Crystal; Space group; Method; Magnetization M [Bohr magnetons per atom]
CoCuAl₂; Cmme; r2SCAN; 0.00
BaZr4Ti22Tc24; P4/mmm; r2SCAN; 0.00
Mg₄TiN₄; Cmcm; r2SCAN; 0.00
Zr₃C; P3̄m1; r2SCAN+rVV10; 0.00